{"compound": "LiBiCl₄", "system": "2D sheet, strained +1.5% along both in-plane axes", "method": "DFT (PBE)", "mean distance to the nearest neighbour [Å]": 2.705, "height between the outermost atoms [Å]": 3.093, "shortest distance from Cl to its first shell of neighbours [Å]": 2.655}
{"compound": "Sr₂ZrTiO₆", "space_group": "#87", "system": "shear strain of +1.8% between the [100] and [001] directions", "method": "DFT (PBEsol)", "mean distance to the nearest neighbour [Å]": 2.089, "shortest distance from O to its first shell of neighbours [Å]": 1.956, "longest distance from O to its first shell of neighbours [Å]": 2.085}
{"compound": "cubic potassium hexachlorostannate", "system": "+2.25% (001) biaxial strain, out-of-plane dimension fixed", "method": "DFT (PBE)", "mean distance to the nearest neighbour [Å]": 2.736, "shortest distance from Cl to its first shell of neighbours [Å]": 2.466, "longest distance from Cl to its first shell of neighbours [Å]": 2.475}
{"compound": "arsenic", "system": "2D sheet, strained -1% along both in-plane axes", "method": "DFT-LDA", "mean distance to the nearest neighbour [Å]": 2.443, "height between the outermost atoms [Å]": 2.402, "shortest distance from As to its first shell of neighbours [Å]": 2.443, "longest distance from As to its first shell of neighbours [Å]": 2.484}
{"compound": "MnFe₆Co", "space_group": "#123", "system": "-1.5% (001) biaxial strain, out-of-plane dimension fixed", "method": "DFT (PBE)", "mean distance to the nearest neighbour [Å]": 2.425, "shortest distance from Co to its first shell of neighbours [Å]": 2.437, "longest distance from Co to its first shell of neighbours [Å]": 2.437}
{"compound": "antimony selenide", "system": "2D sheet", "method": "DFT (PBEsol)", "mean distance to the nearest neighbour [Å]": 2.815, "height between the outermost atoms [Å]": 6.842, "lattice constant a [Å]": 3.989, "mean distance from the Se site to its first shell of neighbours [Å]": 2.871}
{"compound": "ordered Hf₀.₅Zr₀.₅O₂", "space_group": "#65", "system": "shear strain of +6.75% between the [100] and [010] directions", "method": "DFT (PBE)", "mean distance to the nearest neighbour [Å]": 2.101, "shortest distance from Hf to its first shell of neighbours [Å]": 2.099, "longest distance from Hf to its first shell of neighbours [Å]": 2.101}
{"compound": "CdIn", "space_group": "#59", "system": "-4.5% (001) biaxial strain, out-of-plane dimension fixed", "method": "DFT (PBEsol)", "mean distance to the nearest neighbour [Å]": 3.037, "shortest distance from In to its first shell of neighbours [Å]": 3.072, "longest distance from In to its first shell of neighbours [Å]": 3.350}
{"compound": "Li₂PdIn", "space_group": "#216", "system": "+2.25% uniaxial deformation along [111], cell otherwise fixed", "method": "DFT (PBEsol)", "mean distance to the nearest neighbour [Å]": 2.734, "shortest distance from Pd to its first shell of neighbours [Å]": 2.731, "longest distance from Pd to its first shell of neighbours [Å]": 2.809}
{"compound": "Bi₆Te₅Se", "space_group": "#156", "system": "+2% uniaxial deformation along [11̄00], cell otherwise fixed", "method": "PBE+D3(BJ)", "mean distance to the nearest neighbour [Å]": 3.091, "shortest distance from Bi to its first shell of neighbours [Å]": 3.060, "longest distance from Bi to its first shell of neighbours [Å]": 3.278}
{"compound": "ordered Hf₀.₅Zr₀.₅Ni₃", "space_group": "#187", "system": "-1.5% (101̄0) biaxial strain, out-of-plane dimension fixed", "method": "DFT (PBEsol)", "mean distance to the nearest neighbour [Å]": 2.464, "shortest distance from Zr to its first shell of neighbours [Å]": 2.571, "longest distance from Zr to its first shell of neighbours [Å]": 2.628}
{"compound": "TaWMo₆", "space_group": "#6", "system": "+1% (001) biaxial strain, out-of-plane dimension fixed", "method": "DFT (PBEsol)", "mean distance to the nearest neighbour [Å]": 2.706, "shortest distance from Ta to its first shell of neighbours [Å]": 2.759, "longest distance from Ta to its first shell of neighbours [Å]": 2.781}
{"compound": "LiScCl4", "system": "sheet", "method": "DFT (PBE)", "mean distance to the nearest neighbour [Å]": 2.496, "height between the outermost atoms [Å]": 2.893, "lattice constant a [Å]": 3.715, "lattice constant b [Å]": 6.466, "mean distance from the Sc site to its 6 nearest neighbours [Å]": 2.512}
{"compound": "Ga₃As₂Sb", "space_group": "#156", "method": "DFT (PBEsol)", "mean distance to the nearest neighbour [Å]": 2.480, "lattice constant a [Å]": 4.113, "lattice constant c [Å]": 10.09, "mean distance from the Ga site to its 4 nearest neighbours [Å]": 2.521}
{"compound": "InGaAlSb₃", "space_group": "#44", "system": "+1% uniaxial deformation along [001], cell otherwise fixed", "method": "DFT (PBEsol)", "mean distance to the nearest neighbour [Å]": 2.698, "shortest distance from Ga to its first shell of neighbours [Å]": 2.673, "longest distance from Ga to its first shell of neighbours [Å]": 2.682}
{"compound": "Bi2Sb4Se2Te7", "space_group": "Cm", "system": "+3% biaxial strain in the (100) plane, other dimensions held", "method": "PBE+D3(BJ)", "mean distance to the nearest neighbour [Å]": 2.984, "shortest distance from Sb to its first shell of neighbours [Å]": 2.790, "longest distance from Sb to its first shell of neighbours [Å]": 3.227}
{"compound": "Ti₂CSn", "space_group": "#194", "system": "with the lattice vectors of Hf₂CSn", "method": "DFT (PBE)", "mean distance to the nearest neighbour [Å]": 2.458, "mean distance from the Ti site to its 3 nearest neighbours [Å]": 2.214}
{"compound": "ZnAg2Ge", "space_group": "Fm-3m", "system": "on the lattice of LiAg2Ge", "method": "DFT (PBE)", "mean distance to the nearest neighbour [Å]": 2.786, "mean distance from the Zn site to its 8 nearest neighbours [Å]": 2.786}
{"compound": "Nb4CN3", "space_group": "Pmm2", "system": "+2.25% shear strain between [100] and [001]", "method": "DFT (PBE)", "mean distance to the nearest neighbour [Å]": 2.196, "shortest distance from C to its first shell of neighbours [Å]": 2.181, "longest distance from C to its first shell of neighbours [Å]": 2.234}
{"compound": "molybdenum mononitride", "space_group": "#194", "system": "shear strain of +4.5% between the [112̄0] and [11̄00] directions", "method": "DFT (PBE)", "mean distance to the nearest neighbour [Å]": 2.151, "shortest distance from N to its first shell of neighbours [Å]": 2.133, "longest distance from N to its first shell of neighbours [Å]": 2.223}
{"compound": "Na2MgZnAs2", "space_group": "P-4m2", "system": "+2% biaxial strain in the (001) plane, other dimensions held", "method": "DFT (PBEsol)", "mean distance to the nearest neighbour [Å]": 2.773, "shortest distance from Zn to its first shell of neighbours [Å]": 2.645, "longest distance from Zn to its first shell of neighbours [Å]": 2.645}
{"compound": "InAlPSb", "space_group": "P3m1", "system": "on the lattice of InGaPSb", "method": "DFT (PBEsol)", "mean distance to the nearest neighbour [Å]": 2.555, "mean distance from the Al site to its 4 nearest neighbours [Å]": 2.543}
{"compound": "AuCuHgI₄", "space_group": "#16", "system": "with the lattice vectors of AgCuHgI₄", "method": "DFT (PBE)", "mean distance to the nearest neighbour [Å]": 2.713, "mean distance from the Au site to its 4 nearest neighbours [Å]": 2.844}
{"compound": "Cu₂OS", "space_group": "#11", "system": "with the lattice vectors of Fe₂OS", "method": "DFT (PBEsol)", "mean distance to the nearest neighbour [Å]": 2.197, "mean distance from the Cu site to its 8 nearest neighbours [Å]": 2.399}